Calculated properties

[hybrid DFT (HSE06)] wurtzite aluminium nitride, Y_Al-Vac_N complex, in its lowest form at each charge (remark: not checked against measurements): algebraically smallest eigenvalue of Pij, the elastic dipole tensor, in the +1 charge state with EF at the valence-band edge (positive if the crystal expands) = 8.4 eV, elastic dipole tensor, middle principal component, q = +1, EF at VBM, positive if the defect expands the lattice = 11.7 eV, most positive principal value of the elastic dipole tensor for charge state +1, Fermi level pinned at the VBM (positive for an expansive defect) = 15.6 eV
[hybrid DFT (HSE06)] hafnium zirconate in Pc, Sc_Hf-W_Hf complex, an ordered alloy, in its lowest form at each charge (remark: the supercell may bias an open shell's anisotropy; not checked against measurements): lowest principal elastic dipole moment at charge 0 (positive sign: defect expands the lattice) = -7.5 eV, P2 (q = 0), elastic dipole tensor eigenvalue with P1 ≤ P2 ≤ P3 (positive for expansion) = -5.4 eV, elastic dipole tensor, max. principal value (q = 0, > 0 for expansion) = -3.4 eV